crystal & space group & system & functional & DOS near E_F (about ±0.4 eV) [states/eV per atom] \\
\hline
monoclinic ordered MoSe0.5Te1.5 & Pm & - & LDA & 0.345 \\
rhombohedral Pb2Be2AsP3 & R3m & - & r²SCAN & 0.079 \\
B2 ZnLa & - & - & r²SCAN & 0.929 \\
trigonal GaInNAs & P3m1 & neutral indium antisite on the gallium site (InGa), supercell size: 36 atoms & r²SCAN & 0.265 \\
Pt3NiGeSi3 & Pm & neutral Si-on-Ge antisite, 32-atom cell & vdW-DF-cx & 0.294 \\
cubic perovskite potassium copper fluoride & - & - & PBEsol & 0.329 \\
A15 IrV3 & - & - & LDA & 0.863 \\
hexagonal Rh3Hf3SiGe2 & P-6 & - & vdW-DF-cx & 0.551 \\
K2Ag8Te3Se3 & Pmm2 & - & PBEsol & 0.338 \\
cubic ditantalum silicide & Fm-3m & neutral vacant tantalum site (VTa), supercell size: 24 atoms & PBE & 0.643 \\
NbCo2Al & P4/mmm & neutral Al-on-Nb antisite, 32-atom cell & PBE & 0.780 \\
orthorhombic Ni8TiZrAs4 & Cmmm & - & PW91 & 0.761 \\